Simulation summary

HSE06 predicts that the Al_{Sn} defect (9-fold site) in trigonal Sn5NiY3 (P31m) (1 of 15 replaced) has a N(E) within ~0.4 eV of EF of 0.449 states/eV per atom. HSE06 gives the Sb_{Co} defect in C15 Co2Nb (Fd-3m) (doped with 25% antimony) a N(E) within ~0.4 eV of EF of 0.684 states/eV per atom. PBEsol gives orthorhombic Pd13Pt3 (Amm2) a N(E) within ~0.4 eV of EF of 1.657 states/eV per atom. PBEsol predicts that trigonal Zr5Si3 (P-31m) has a N(E) within ~0.4 eV of EF of 0.516 states/eV per atom. r²SCAN gives delafossite CoPdO2 a N(E) within ~0.4 eV of EF of 0.174 states/eV per atom. HSE06 gives Mg substituting for Sc (11-fold site) in Sc4Pt2Zn (R-3m) (1 in 16) a N(E) within ~0.4 eV of EF of 0.530 states/eV per atom. LAK gives TaNbCr4 (I-4m2) a N(E) within ~0.4 eV of EF of 0.913 states/eV per atom. r2SCAN+rVV10 predicts that the In_{Zn} defect in tetragonal ZnPd4Mn3 (I4/mmm) (1 of 4 replaced) has a N(E) within ~0.4 eV of EF of 0.308 states/eV per atom, a spin polarisation of the electronic states near the Fermi level of 3.44 %, a total magnetization of the cell of 0.269 μ_B and a maximum site-projected spin moment of 4.255 μ_B. HSE06 gives the Ta_{Cr}⁰ defect in rhombohedral Fe3CrTa2 (R-3m) (24-site supercell) a N(E) within ~0.4 eV of EF of 0.406 states/eV per atom, a spin polarisation of the electronic states near the Fermi level of 42.06 %, a total magnetization of the cell of 31.91 μ_B and a maximum site-projected spin moment of 2.857 μ_B. BEEF-vdW predicts that tetragonal FeVMn4Ge2N2 (I422) (remark: doubtful) has a N(E) within ~0.4 eV of EF of 0.833 states/eV per atom and a spin polarisation of the electronic states near the Fermi level of -22.34 %. MS2 predicts that Ti7C2N5 (C2/m) has a N(E) within ~0.4 eV of EF of 0.364 states/eV per atom. PBEsol gives Fe substituting for V in Ti2V2C3N (R-3m) (1 in 8) a N(E) within ~0.4 eV of EF of 0.418 states/eV per atom. r2SCAN+SOC gives the Li_{Pd} defect (site 3 of 5) in tetragonal BiAu3Pd12 (P4/mmm) (1 of 24 replaced) a N(E) within ~0.4 eV of EF of 0.958 states/eV per atom. BEEF-vdW gives the Se_{B} defect in trigonal In2Hf4BN (P-3m1) (1 of 4 replaced) a N(E) within ~0.4 eV of EF of 0.378 states/eV per atom. HSE06 gives rhombohedral InTi2S (R-3m) a N(E) within ~0.4 eV of EF of 0.619 states/eV per atom, a Voigt–Reuss–Hill shear modulus of 51.15 GPa, a modulus of elasticity (Hill average) of 132.3 GPa, a C11 of 174.6 GPa, a C12 of 68.73 GPa and a C13 of 72.71 GPa. AM05 predicts that a neutral Ag vacancy (11-fold site) in La4Au2Ag3 (P-3m1) (36-atom cell) has a N(E) within ~0.4 eV of EF of 0.774 states/eV per atom. HSE06 gives the Ge_{W}⁰ defect in cubic W3Ge (Pm-3n) (32-site supercell) a N(E) within ~0.4 eV of EF of 0.391 states/eV per atom. PBEsol predicts that Co2NiAgAl4 (Cmmm) has a N(E) within ~0.4 eV of EF of 0.479 states/eV per atom. r2SCAN-L predicts that rhombohedral TiHf6N7 (R-3m) has a N(E) within ~0.4 eV of EF of 0.328 states/eV per atom. PBEsol gives the Pt_{Fe} defect in hexagonal Fe6CaGe6 (P6/mmm) (1 of 18 replaced) (remark: doubtful) a N(E) within ~0.4 eV of EF of 0.741 states/eV per atom, a spin polarisation of the electronic states near the Fermi level of -3.71 %, a total magnetization of the cell of 1.065 μ_B and a maximum site-projected spin moment of 1.727 μ_B. HSE12 gives the Nb_{Ti} defect in rhombohedral FeV3Ti2 (R-3m) (doped with 25% niobium) a N(E) within ~0.4 eV of EF of 0.372 states/eV per atom. PBEsol predicts that the V_{Te}⁰ defect (2-fold site) in rhombohedral Pt3Te8 (R-3) (33-site supercell) has a N(E) within ~0.4 eV of EF of 0.501 states/eV per atom. HSE06 predicts that monoclinic MnSc5Mg3Si6 (C2/m) (widely separated impurity pair) has a N(E) within ~0.4 eV of EF of 0.298 states/eV per atom, a spin polarisation of the electronic states near the Fermi level of 9.91 %, a total magnetization of the cell of 8.001 μ_B and a maximum site-projected spin moment of 4.325 μ_B. HISS predicts that the Ga_{Sc}⁰ defect (14-fold site) in orthorhombic Ga2Sc5Si (Fmmm) (32-site supercell) has a N(E) within ~0.4 eV of EF of 0.557 states/eV per atom.